First-principles data

Q: What does r²SCAN give for Rh2IrAu (P4/mmm)?
A: The electric field gradient (EFG) Vzz at rhodium nuclei is -0.08 ×10²¹ V/m² and the (Vxx − Vyy)/Vzz at the Rh site is 0.00.

Task: estimate the r2SCAN+rVV10 result for monoclinic InZrCl5 (#15).
Answer: electric field gradient (EFG) Vzz at indium nuclei -2.83 ×10²¹ V/m², (Vxx − Vyy)/Vzz at the In site 0.48, In quadrupolar coupling constant CQ (absolute value) 52.9 MHz, highest pure quadrupole resonance frequency of indium 8.65 MHz, electric field gradient (EFG) Vzz at zirconium nuclei 16.3 ×10²¹ V/m² and (Vxx − Vyy)/Vzz at the Zr site 0.34

Q: What does r²SCAN give for orthorhombic Ca2NiCuSn4 (#38)?
A: The electric field gradient (EFG) Vzz at nickel nuclei is -2.10 ×10²¹ V/m², the (Vxx − Vyy)/Vzz at the Ni site is 0.45, the Ni quadrupolar coupling constant CQ (absolute value) is 8.22 MHz, the highest pure quadrupole resonance frequency of nickel is 4.25 MHz, the electric field gradient (EFG) Vzz at copper nuclei is -1.13 ×10²¹ V/m² and the (Vxx − Vyy)/Vzz at the Cu site is 0.04.

Q: What does r²SCAN give for Y2MnCoGe2C (Cm)?
A: The electric field gradient (EFG) Vzz at manganese nuclei is -5.04 ×10²¹ V/m², the (Vxx − Vyy)/Vzz at the Mn site is 0.08, the Mn quadrupolar coupling constant CQ (absolute value) is 40.2 MHz, the highest pure quadrupole resonance frequency of manganese is 12.1 MHz, the electric field gradient (EFG) Vzz at cobalt nuclei is -1.87 ×10²¹ V/m² and the (Vxx − Vyy)/Vzz at the Co site is 0.52.

Q: What does r²SCAN give for tetragonal La3Ru2Pd (#123)?
A: The electric field gradient (EFG) Vzz at ruthenium nuclei is 1.36 ×10²¹ V/m², the (Vxx − Vyy)/Vzz at the Ru site is 0.00, the Ru quadrupolar coupling constant CQ (absolute value) is 15.1 MHz, the highest pure quadrupole resonance frequency of ruthenium is 4.52 MHz, the electric field gradient (EFG) Vzz at palladium nuclei is 0.34 ×10²¹ V/m² and the (Vxx − Vyy)/Vzz at the Pd site is 0.00.

Q: What does r²SCAN give for orthorhombic Pd3Pt3Sn2 (#47)?
A: The electric field gradient (EFG) Vzz at tin nuclei is 0.43 ×10²¹ V/m² and the (Vxx − Vyy)/Vzz at the Sn site is 0.14.

Q: What does r2SCAN+rVV10 give for monoclinic Ti2AsSe6 (#12)?
A: The electric field gradient (EFG) Vzz at titanium nuclei is -1.70 ×10²¹ V/m², the (Vxx − Vyy)/Vzz at the Ti site is 0.57, the Ti quadrupolar coupling constant CQ (absolute value) is 10.2 MHz, the highest pure quadrupole resonance frequency of titanium is 2.11 MHz, the electric field gradient (EFG) Vzz at arsenic nuclei is 4.20 ×10²¹ V/m² and the (Vxx − Vyy)/Vzz at the As site is 0.30.

Q: What does r2SCAN+rVV10 give for orthorhombic K2AgSb (#63)?
A: The electric field gradient (EFG) Vzz at antimony nuclei is -9.28 ×10²¹ V/m², the (Vxx − Vyy)/Vzz at the Sb site is 0.77, the Sb quadrupolar coupling constant CQ (absolute value) is 122 MHz and the highest pure quadrupole resonance frequency of antimony is 33.5 MHz.

Task: estimate the r²SCAN result for orthorhombic ZrV2Mo (#71).
Answer: electric field gradient (EFG) Vzz at zirconium nuclei -5.59 ×10²¹ V/m², (Vxx − Vyy)/Vzz at the Zr site 0.02, Zr quadrupolar coupling constant CQ (absolute value) 23.8 MHz, highest pure quadrupole resonance frequency of zirconium 7.14 MHz, electric field gradient (EFG) Vzz at vanadium nuclei 0.47 ×10²¹ V/m² and (Vxx − Vyy)/Vzz at the V site 0.25

Q: What does r²SCAN give for Pd3PtCu (P21/m)?
A: The electric field gradient (EFG) Vzz at copper nuclei is 0.36 ×10²¹ V/m², the (Vxx − Vyy)/Vzz at the Cu site is 0.68, the Cu quadrupolar coupling constant CQ (absolute value) is 1.91 MHz and the highest pure quadrupole resonance frequency of copper is 1.02 MHz.

Q: What does r²SCAN give for tetragonal U2Co2Al (#127)?
A: The electric field gradient (EFG) Vzz at cobalt nuclei is -7.05 ×10²¹ V/m², the (Vxx − Vyy)/Vzz at the Co site is 0.46, the Co quadrupolar coupling constant CQ (absolute value) is 71.6 MHz, the highest pure quadrupole resonance frequency of cobalt is 15.0 MHz, the electric field gradient (EFG) Vzz at aluminum nuclei is 1.68 ×10²¹ V/m² and the (Vxx − Vyy)/Vzz at the Al site is 0.00.

Task: estimate the r²SCAN result for Tl3PaF8 (Pm-3m).
Answer: electric field gradient (EFG) Vzz at thallium nuclei 7.33 ×10²¹ V/m², (Vxx − Vyy)/Vzz at the Tl site 0.00, electric field gradient (EFG) Vzz at protactinium nuclei 0.00 ×10²¹ V/m², electric field gradient (EFG) Vzz at fluorine nuclei 4.81 ×10²¹ V/m² and (Vxx − Vyy)/Vzz at the F site 0.00

Q: What does r²SCAN give for ScRhO3 (Pnma)?
A: The electric field gradient (EFG) Vzz at scandium nuclei is -5.38 ×10²¹ V/m², the (Vxx − Vyy)/Vzz at the Sc site is 0.59, the Sc quadrupolar coupling constant CQ (absolute value) is 28.6 MHz, the highest pure quadrupole resonance frequency of scandium is 5.90 MHz, the electric field gradient (EFG) Vzz at rhodium nuclei is -3.47 ×10²¹ V/m² and the (Vxx − Vyy)/Vzz at the Rh site is 0.70.

Task: estimate the r2SCAN+rVV10 result for monoclinic Na3TeCl7 (#8).
Answer: electric field gradient (EFG) Vzz at tellurium nuclei -5.09 ×10²¹ V/m² and (Vxx − Vyy)/Vzz at the Te site 0.48

Q: What does r²SCAN give for tetragonal La2Mn3IrSi4 (#115)?
A: The electric field gradient (EFG) Vzz at lanthanum nuclei is -2.60 ×10²¹ V/m², the (Vxx − Vyy)/Vzz at the La site is 0.85, the La quadrupolar coupling constant CQ (absolute value) is 12.9 MHz and the highest pure quadrupole resonance frequency of lanthanum is 2.56 MHz.

Task: estimate the r2SCAN+rVV10 result for monoclinic Ag2HgGeSe3S (#8).
Answer: electric field gradient (EFG) Vzz at silver nuclei -7.76 ×10²¹ V/m², (Vxx − Vyy)/Vzz at the Ag site 0.52, electric field gradient (EFG) Vzz at germanium nuclei -2.38 ×10²¹ V/m², (Vxx − Vyy)/Vzz at the Ge site 0.42, Ge quadrupolar coupling constant CQ (absolute value) 11.3 MHz and highest pure quadrupole resonance frequency of germanium 1.85 MHz